Calculated properties

crystal	space group	case	theory	substitution energy [eV]
Hg5O4Br2	Ibam	Al-on-Hg substitution (Al_Hg) (site 1 of 3), 1 out of 20	r²SCAN+D4	-5.6